First-principles data

According to r²SCAN, EuGe2 (I4/mmm) has a D(E) averaged from about 0.2 eV below to about 0.2 eV above E_F of 1.465 states/eV per atom, a mean Fermi velocity ⟨v_F⟩ of 1.861 10⁵ m/s, a spin polarization ratio near the Fermi energy of 69.70 % and a maximum atom-resolved spin moment of 6.716 μB.
According to MS-PBEl, TiTa3Si2 (Fmm2) (+0.5% equibiaxial strain in (001)) has a D(E) averaged from about 0.2 eV below to about 0.2 eV above E_F of 0.596 states/eV per atom.
At the SCAN level, B20 PtAl (+0.8% equibiaxial strain in (111)) shows a D(E) averaged from about 0.2 eV below to about 0.2 eV above E_F of 0.189 states/eV per atom.
At the r²SCAN level, Sc2CSe (P63/mmc) shows a D(E) averaged from about 0.2 eV below to about 0.2 eV above E_F of 0.057 states/eV per atom.
According to GGA-PBEsol, Cu2InAuSn2 (P-4m2) has a D(E) averaged from about 0.2 eV below to about 0.2 eV above E_F of 0.356 states/eV per atom.
At the GGA-PBEsol level, Mo3Ru4Al (Cmmm) shows a D(E) averaged from about 0.2 eV below to about 0.2 eV above E_F of 0.628 states/eV per atom, an arithmetic mean of the Voigt and Reuss shear moduli of 132.2 GPa, a VRH-averaged elastic modulus E of 342.7 GPa, a Hill-averaged Poisson ratio of 0.297, a longitudinal sound velocity v_l (polycrystalline) of 6.558 km s⁻¹ and a transverse sound velocity v_t of the polycrystalline aggregate of 3.526 km s⁻¹.
According to r2SCAN+D3(BJ), HfSeTe (P3m1) (uniaxially strained by +1.2% along [11-20]) has a D(E) averaged from about 0.2 eV below to about 0.2 eV above E_F of 0.171 states/eV per atom, an elastic strain energy of 1.015 meV atom⁻¹ and a σ_uniaxial (tensile > 0) of 1.082 GPa.
At the PBEsol+SOC level, LaAuSi2 (R-3m) shows a D(E) averaged from about 0.2 eV below to about 0.2 eV above E_F of 0.195 states/eV per atom and a mean Fermi velocity ⟨v_F⟩ of 4.225 10⁵ m/s.
At the AM05 level, Mg3RhCu2 (P-3m1) shows a D(E) averaged from about 0.2 eV below to about 0.2 eV above E_F of 0.391 states/eV per atom.
At the r²SCAN level, ordered Sn0.375Si0.125Ge0.5 (Cm) (pressure: 2 GPa) shows a D(E) averaged from about 0.2 eV below to about 0.2 eV above E_F of 0.065 states/eV per atom.
At the r²SCAN level, K2PtCl6-type K2RuBr6 shows a D(E) averaged from about 0.2 eV below to about 0.2 eV above E_F of 0.622 states/eV per atom, a spin polarization ratio near the Fermi energy of -100 % and a maximum atom-resolved spin moment of 1.453 μB.
At the r2SCAN-L level, HfTiGeSi3 (C2) shows a D(E) averaged from about 0.2 eV below to about 0.2 eV above E_F of 0.336 states/eV per atom.